compound & space group & case & method & result \\
\hline
Tl2TiBr6 & Fm-3m & - & r²SCAN+rVV10 & E_form -1.21 eV atom⁻¹ \\
tetragonal HfCoNi2 & P4/mmm & - & r²SCAN & modulus of the Co atomic spin moment with SO coupling 0.87 μ_B; modulus of the Ni atomic spin moment with SO coupling 0.18 μ_B; net spin moment with SOC 0.83 μB per formula unit \\
TiIrO4 & Cmmm & - & r²SCAN & maximum ρλ over the transport axes 18.2 ×10⁻¹⁶ Ω m² \\
rhombohedral Th3AmO8 & R-3m & - & r²SCAN & modulus of the Am atomic spin moment with SO coupling 4.47 μ_B \\
orthorhombic V3AsN & Cmcm & - & r²SCAN & Im ε_inter at ħω = 3 eV 15; Im ε_inter at ħω = 5 eV 10 \\
cubic SrIrF6 & Fm-3m & - & r²SCAN & band-gap shift per unit pressure -15.4 meV/GPa; calculated band gap volume deformation potential 0.80 eV; calculated hydrostatic deformation potential of the lowest direct gap (dE/d ln V) 0.80 eV; log-log slope of magnetic moment versus volume 0.03; inverse volume compressibility 52.3 GPa \\
orthorhombic SrGa2Sn & Pnma & - & r²SCAN & E_form -0.46 eV atom⁻¹ \\
BaSrReN3 & P63/mmc & - & r²SCAN & V_zz(Ba) 4.32 ×10²¹ V/m²; Ba quadrupolar asymmetry parameter η_Q 0.00; abs(C_Q) for Ba 24.6 MHz; highest Ba NQR frequency 12.3 MHz; V_zz(Sr) -9.88 ×10²¹ V/m²; Sr quadrupolar asymmetry parameter η_Q 0.00 \\
orthorhombic CeNiSn & Pnma & - & HSE06 & calculated E_gap 0.00 eV \\
tetragonal Sc2MnInC & P4/mmm & - & r²SCAN & R(450 nm) 44 %; R(550 nm) 47 %; R(633 nm) 49 %; R(650 nm) 49 % \\
rhombohedral Cm2SeS & R-3m & - & r²SCAN & E_form -2.03 eV atom⁻¹ \\
cubic Fe7PtN2 & Fm-3m & - & r²SCAN & modulus of the Pt atomic spin moment with SO coupling 0.39 μ_B; net spin moment with SOC 19.64 μB per formula unit \\
hexagonal Sr3Ta6Si4O26 & P-62m & - & r²SCAN+SOC & valence-band spin splitting 0.00 meV; conduction-band spin splitting 0.00 meV \\
SrInF5 & C2/c & - & r²SCAN & shear modulus G 39.7 GPa; Young's modulus E 104 GPa; Poisson's ratio ν 0.32; crystal density 5.54 g cm⁻³; inverse volume compressibility 93.7 GPa; universal anisotropy factor A_U 0.72 \\
rhombohedral CuAuO2 & R-3m & - & r²SCAN & bulk modulus B_0 171 GPa \\
monoclinic Pd2Ag & C2/m & - & r²SCAN & shear modulus G 44.6 GPa; Young's modulus E 122 GPa; Poisson's ratio ν 0.37; crystal density 11.3 g cm⁻³; inverse volume compressibility 152 GPa; universal anisotropy factor A_U 0.47 \\
tetragonal Sr2Pd4P3 & I-4m2 & - & r²SCAN & first-neighbor distance r(Pd–P) 2.35 Å; first-neighbor distance r(Sr–P) 3.15 Å \\
hexagonal MgHfB4 & P6/mmm & - & r²SCAN & abs(C_Q) for Hf 1110 MHz; highest Hf NQR frequency 238 MHz; V_zz(B) 0.80 ×10²¹ V/m²; B quadrupolar asymmetry parameter η_Q 0.00; abs(C_Q) for B 0.784 MHz; highest B NQR frequency 0.392 MHz \\
orthorhombic Fe3Ni5 & Cmmm & - & r²SCAN & absorption cross section per particle volume (C_abs/V) for a small sphere immersed in water, 400 to 700 nm 13 μm²/μm³; absorption cross section per particle volume (C_abs/V) for a small sphere immersed in water, 700 to 1350 nm 4.4 μm²/μm³ \\
cubic ScRhPtCu & F-43m & - & r²SCAN & mean imaginary part of the interband dielectric function from 800 to 2500 nm 37 \\
rhombohedral Na2Nb2MoS6 & R32 & - & r²SCAN & V_zz(Na) -0.91 ×10²¹ V/m²; Na quadrupolar asymmetry parameter η_Q 0.00; abs(C_Q) for Na 2.29 MHz; highest Na NQR frequency 1.14 MHz; V_zz(Nb) -5.04 ×10²¹ V/m²; Nb quadrupolar asymmetry parameter η_Q 0.00 \\
ZrSn2Se4 & Pbam & 119Sn Mössbauer spectrum & r²SCAN+rVV10 & tin isomer shift referenced to SnO2 or CaSnO3 3.36 mm/s; quadrupole splitting (QS) at the Sn site 0.72 mm/s; V_zz(Sn) -8.51 ×10²¹ V/m²; Sn quadrupolar asymmetry parameter η_Q 0.32 \\
cubic ScMnRhPt & F-43m & - & r²SCAN & modulus of the Mn atomic spin moment with SO coupling 4.12 μ_B; modulus of the Rh atomic spin moment with SO coupling 0.54 μ_B; modulus of the Pt atomic spin moment with SO coupling 0.26 μ_B; net spin moment with SOC 4.88 μB per formula unit \\
SrAu12 & I4/mmm & - & r²SCAN & color coordinate L* 82; a* 3; yellowness (b*) 16; CIELAB chroma C* 16 \\
trigonal NaCmF4 & P3 & - & r²SCAN & density of states effective mass for electrons 15 m_0; effective density of states in the conduction band at room temperature 1.5e+21 cm⁻³; energy of the next same-spin conduction band above the lowest conduction band 0.05 eV; absolute energy difference between the majority- and minority-spin conduction band edges 0.09 eV; m*_DOS,h 35 m_0; N_v at room temperature 5.3e+21 cm⁻³ \\
cubic AgAl5S8 & F-43m & - & r²SCAN & mean net atomic charge of Ag from Bader analysis 0.42 e; mean net atomic charge of Al from Bader analysis 2.35 e; mean net atomic charge of S from Bader analysis -1.52 e \\
hexagonal Mg2Ir12Si7 & P-6 & - & r²SCAN & first-neighbor distance r(Ir–Si) 2.28 Å; first-neighbor distance r(Mg–Si) 2.97 Å \\
SrMg2BiSb & P3m1 & - & r²SCAN+rVV10 & shear modulus G 27.9 GPa; Young's modulus E 68.0 GPa; Poisson's ratio ν 0.22; crystal density 5.03 g cm⁻³; inverse volume compressibility 40.3 GPa; universal anisotropy factor A_U 0.18 \\
monoclinic Nb2NiRh2 & C2/m & - & r²SCAN & color coordinate L* 82; a* 0.00; yellowness (b*) 2; CIELAB chroma C* 2 \\
monoclinic CuMn5Cl12 & C2/m & - & r²SCAN+U+rVV10 & energy above the ground-state hull 14 meV/atom; crystal density 3.14 g cm⁻³ \\
tetragonal Ta3Pd2 & I4/mmm & - & r²SCAN & number of electrons in occupied 5d states per Ta atom 3.9; occupied Ta 5d band center relative to the Fermi level -2.29 eV; number of electrons in occupied 4d states per Pd atom 9.2; occupied Pd 4d band center relative to the Fermi level -3.64 eV \\
monoclinic RhPt2B & Cm & - & r²SCAN & DOS at the Fermi level 0.61 per eV per atom \\